When HfSnO4 (space group P-3m1) (+2% (0001) biaxial strain) is calculated with DFT-LDA, the cell volume per atom is 13.2 Å³ per atom.